DFT results

According to HSE06, tetragonal CaNiSb2 in P4/nmm has a D(E) averaged from about 0.4 eV below to about 0.4 eV above EF of 0.422 states/eV per atom. At the mBEEF level, a neutral Cu-on-Mg antisite defect in tetragonal Mg2Pt5Cu in I4/mmm (32-atom cell, from the pure elements) (remark: doubtful: it includes the strain energy of another functional's geometry) shows a defect formation energy of 2.17 eV. According to r2SCAN+rVV10, a freestanding sheet of rhombohedral MnPdTe2 in R3m (1 layer) has a net magnetization of 0.97 μB/atom. At the EAM (force field) level, monoclinic Ag9Cu in C2/m shows a volume of 16.6 Å³ per atom. According to r2SCAN+SOC, tetragonal MgY2S3 in I4/mmm (remark: doubtful: it includes the strain energy of another functional's geometry) has a ΔHf of -2.05 eV per atom. According to MEAM (force field), CrNi4 in I4/m (remark: without LO-TO splitting) has a highest optical phonon frequency at Γ of 292 cm^-1. According to HSE06, C at the N position in tetragonal Ca2IrInN in P4/mmm (1 in 6) has a D(E) averaged from about 0.4 eV below to about 0.4 eV above EF of 0.349 states/eV per atom. At the HSE03 level, the (100) surface of SrBe2PAs in I4mm (5.6 Å film) (remark: doubtful: the gap is so narrow that the bands may be crossed or inverted) shows a calculated energy gap of 0.13 eV. At the r²SCAN level, a (10-10)-oriented film of SrPt2CuSi2 (about 11 Å thick (on the ordered crystal's own axes), with Co for the outermost Pt) (remark: doubtful) shows an electron work function of 4.30 eV. At the SevenNet-0 (machine-learned potential) level, Si at the Al position (14-fold site) in tetragonal ScTiNi4Al2 in P4/mmm (1 in 8) shows a ΔE_sub of -0.10 eV. At the BEEF-vdW level, a (001)-oriented film of LaIrGe2 (about 9 Å thick, with Cu for the outermost Ir) shows a D(E) averaged from about 0.2 eV below to about 0.2 eV above EF of 0.547 states/eV per atom. At the HSEsol level, monoclinic In3Al2P3Sb2 in Cm shows a calculated minimum direct band gap of 1.126 eV and a hole effective mass (harmonic mean over directions) of 0.288 m_e. According to HSE06, the tetragonal SrLa2Sn2(1 0 0) surface in P4/mbm (4.5 Å film) has an electron work function of 2.55 eV. According to r2SCAN+SOC, a neutral Si-on-Ge antisite defect (next to 4 Si) in trigonal Sn3Ge2Si3 in P3m1 (32-atom cell, from the pure elements) (remark: doubtful: it includes the strain energy of another functional's geometry) has a defect formation energy of 0.09 eV. At the PBEsol level, orthorhombic HgCd3S4 in Amm2 shows a volume of 25.0 Å³ per atom. According to r²SCAN, Sn at the Al position in trigonal ZrRuAl in P31m (1 in 9) has an a of 7.346 angstrom, a unit-cell parameter c of 3.307 angstrom, an average distance from the impurity site to the 4 nearest atoms of 2.715 angstrom and a relative change in mean atomic volume of 1.238 %. According to HSE12s, rhombohedral Mg4IrRh3 in R-3m has a D(E) averaged from about 0.4 eV below to about 0.4 eV above EF of 0.359 states/eV per atom. At the r²SCAN level, a neutral vacancy on the Co sublattice in tetragonal Rh2CoAl3 in P4/mmm (24-atom cell) shows a D(E) averaged from about 0.4 eV below to about 0.4 eV above EF of 0.273 states/eV per atom, a spin polarization near EF of 7.02 %, a total magnetic moment per cell of 1.506 Bohr magnetons and a largest local magnetic moment (spin contribution) of 0.832 Bohr magnetons. At the PBEsol level, Pd at the Au position in tetragonal Au2In in I4/mmm (1 in 18) shows a D(E) averaged from about 0.4 eV below to about 0.4 eV above EF of 0.329 states/eV per atom. At the HSE06 level, a neutral vacancy on the N sublattice (site 6 of 8) in monoclinic In6GaAlN8 in Pm (32-atom cell, from the pure elements) (remark: doubtful: it includes the strain energy of another functional's geometry) shows a defect formation energy of 1.74 eV. According to r²SCAN, the tetragonal Hf2Pt3Pd(1 1 0) surface in P4mm (4.8 Å film) (remark: doubtful) has a D(E) averaged from about 0.2 eV below to about 0.2 eV above EF of 0.496 states/eV per atom. At the vdW-DF2 level, a neutral Mn-on-Y antisite in Y2CrMnO6 in P21/c (40-atom cell) (remark: not the ground state; doubtful: the moment doesn't fit the electron count, so bands are partly filled on this k-mesh) shows a total magnetic moment per cell of 30.75 Bohr magnetons and a largest local magnetic moment (spin contribution) of 4.407 Bohr magnetons. According to PBEsol, a (11-20)-oriented film of Co2Ni7 (about 8 Å thick ({211} on the underlying cubic axes), with Cu for the outermost Ni) has a net magnetization of 0.75 μB/atom. According to HSE06, tetragonal Fe3Co2 in I4/mmm (remark: doubtful: it includes the strain energy of another functional's geometry) has a ΔHf of -0.32 eV per atom. At the r²SCAN level, CoNiCu in P4/nmm shows a D(E) averaged from about 0.2 eV below to about 0.2 eV above EF of 0.676 states/eV per atom, a spin polarization near EF of -58.35 % and a largest local magnetic moment (spin contribution) of 1.956 Bohr magnetons. According to r²SCAN, Au at the Pd position (4-fold site) in orthorhombic Y2Pd3RhGe4 in C222 (1 in 9) has a D(E) averaged from about 0.4 eV below to about 0.4 eV above EF of 0.486 states/eV per atom. At the PBEsol+DMFT level, monoclinic Au2Pd3Sn2 in C2/m shows a maximum long-time d-shell magnetic moment in the paramagnetic phase of 0.000 Bohr magnetons and a highest instantaneous on-site magnetic moment of the d electrons of 0.651 Bohr magnetons. At the MACE-MPA-0 (machine-learned potential) level, orthorhombic HgHfTiAg in Cmm2 shows a volume of 19.7 Å³ per atom. According to HSE06, the (11-20) surface of BaCeN2 in P63/mmc (9.1 Å film) has a surface energy γ of 0.78 J m-2. At the HSE06 level, Sb at the Ge position in rhombohedral PtNi3GeSi3 in R3 (1 in 4) (remark: doubtful: the average over energy may be far from the value at the Fermi level itself, and can even change the other way) shows a D(E) averaged from about 0.4 eV below to about 0.4 eV above EF of 0.215 states/eV per atom. At the r²SCAN level, As substituting for Ge (6-fold site) in titanite-type CaGe2O5 in C2/c (1 in 8) shows an a of 6.565 angstrom, a cell length b of 8.847 angstrom, a unit-cell parameter c of 6.929 angstrom, an average distance from the impurity site to the 6 nearest atoms of 1.962 angstrom and a relative change in mean atomic volume of 1.284 %. According to MACE-MPA-0 (machine-learned potential), monoclinic Tl4ZrTe4 in C2/m (remark: doubtful: it relaxed to a cell whose proportions differ from the given one's by over 8%; without LO-TO splitting) has a highest optical phonon frequency at Γ of 132 cm^-1.